InAl$_{3}$As$_{4}$ (space group No. 215), $\mathrm{Sc_{In}}$ center, alloy with ordered site occupancies by HSE06 => only stable charge 0.00 e
GaAl$_{3}$P$_{4}$ (space group No. 215), $\mathrm{N_{P}}$ center, alloy with ordered site occupancies by DD-RSH-CAM => only stable charge 0.00 e